formula, space group, case, method, remark, net spin moment [μB per atom]
ordered MnS0.25Te0.75, R3m, in the Zn4STe3 lattice, BLYP, -, 2.25
monoclinic NiWO4, -, -, PBEsol+SOC, not the ground state, 0.33